{"compound": "rhombohedral Cs5CuBi2", "space_group": "R-3m", "system": "(11-20) facet, 12.9 Å slab", "method": "DFT-PBEsol", "electron affinity χ [eV]": 1.85}
{"compound": "orthorhombic GaB2P3", "space_group": "Imm2", "system": "(100) facet, 6.7 Å slab", "method": "DFT-r2SCAN", "electron affinity χ [eV]": 4.84}
{"compound": "In3GaPSb3", "space_group": "R3m", "system": "(11-20) surface, 4.4 Å film", "method": "HISS", "electron affinity χ [eV]": 3.56}
{"compound": "Ca4GeS5", "system": "film, in (100) orientation,, thickness t ≈ 9 Å (ordered-cell indices)", "method": "TM", "electron affinity χ [eV]": 2.04}
{"compound": "TlF", "space_group": "Pmmn", "system": "(010) surface, 13.3 Å film", "method": "DFT-HSE06", "electron affinity χ [eV]": 2.03}
{"compound": "GaAl4N5", "space_group": "I-4", "system": "(100) surface, 7.0 Å film", "method": "rev-vdW-DF2", "electron affinity χ [eV]": 5.41}
{"compound": "monoclinic N2S3Cl2", "space_group": "P21", "system": "two-dimensional crystal, 1 monolayer", "method": "HSE06+D3", "remark": "doubtful", "electron affinity χ [eV]": 4.21}
{"compound": "KAgF6", "space_group": "R-3m", "system": "(11-20) surface, 7.7 Å film", "method": "DFT-PBEsol", "electron affinity χ [eV]": 8.07}
{"compound": "HfZrTi2S8", "system": "Sn substituting for Ti in a sheet, 1 in 6", "method": "DFT-r2SCAN", "electron affinity χ [eV]": 5.81}
{"compound": "Ra2PdO3", "space_group": "Immm", "system": "(001) surface, 20.2 Å film", "method": "DFT-r2SCAN", "electron affinity χ [eV]": 1.89}
{"compound": "trigonal InB2P2As", "space_group": "P3m1", "system": "(11-20) facet, 5.2 Å slab", "method": "DFT-PBEsol", "electron affinity χ [eV]": 4.35}
{"compound": "dehydroxylated pyrophyllite (Al2Si4O11)", "space_group": "P-1", "system": "two-dimensional crystal, N = 2 layers", "method": "vdW-DF-C09", "electron affinity χ [eV]": 2.41}